crystal  space group  case  theory  ΔHf [eV atom⁻¹]
CoFeRu4Sc6  P4/mmm, No. 123  superlattice with a 2 + 2 repeat  DFT (PBEsol)  -0.41